Simulation summary

| compound | symmetry | method | in-plane electron effective mass [m₀] | DOS effective mass md* of the conduction band [m₀] | conduction-band effective DOS at 300 K [cm⁻³] | energy offset of the second conduction band from the first [eV] | hole effective mass mh* [m₀] | effective mass of holes within the layers [m₀] |
|---|---|---|---|---|---|---|---|---|
| YIn4Br7 | C2/m | r2SCAN+rVV10 | 0.80 | 0.85 | 2e+19 | 0.07 | 1.2 | 1.1 |